DFT results

Within MACE-MPA-0 (machine-learned potential), NaCl-type cadmium(II) telluride is found to have a total energy per atom referenced to the wurtzite (B4) structure of 179.9 meV per atom.